Computed values

PBEsol run on Lu2SnGeO7 (Imma, orthorhombic) finished: electron effective mass = 0.31 m_0
r2SCAN+D3(BJ)-ATM run on SnSSe (C2/m, monoclinic), ultrathin sheet, 2 monolayers (remark: doubtful) finished: electron effective mass = 0.35 m_0
PBEsol run on Zn2ZrF8 (zinc zirconium fluoride) (C2/m, monoclinic) finished: electron effective mass = 0.68 m_0
r2SCAN+D3(BJ) run on InGa5Te4S2 (Cm), sheet, 3 layers finished: electron effective mass = 0.32 m_0